| Compound | Symmetry | Method | Result |
|---|---|---|---|
| Zr6NbAu | I4/mmm | r²SCAN | unscreened Drude plasma energy 3.66 eV; smallest principal Drude plasma energy ħω_p 2.84 eV; lowest bulk plasmon energy 15.41 eV; plasmonic quality factor −ε1/ε2 at 633 nm 0.28; solar absorptance of an opaque sample 35 %; fraction of daylight transmitted by a 10-nm-thick film 19 % |
| LaPt4ZnAl2 | R-3m | r²SCAN | unscreened Drude plasma energy 4.99 eV; smallest principal Drude plasma energy ħω_p 3.39 eV; lowest bulk plasmon energy 15.19 eV; plasmonic quality factor −ε1/ε2 at 633 nm 0.56; solar absorptance of an opaque sample 35 %; fraction of daylight transmitted by a 10-nm-thick film 26 % |
| Mg2Ag6Zn3 | C2/m | r²SCAN | unscreened Drude plasma energy 7.29 eV; smallest principal Drude plasma energy ħω_p 6.71 eV; lowest bulk plasmon energy 8.73 eV; plasmonic quality factor −ε1/ε2 at 633 nm 1.1; solar absorptance of an opaque sample 20 %; fraction of daylight transmitted by a 10-nm-thick film 28 % |
| AgAu2 | P-3m1 | r²SCAN | unscreened Drude plasma energy 8.57 eV; smallest principal Drude plasma energy ħω_p 8.37 eV; plasmonic quality factor −ε1/ε2 at 633 nm 4.5; solar absorptance of an opaque sample 17 %; fraction of daylight transmitted by a 10-nm-thick film 53 %; width of the hyperbolic frequency range 0.00 eV |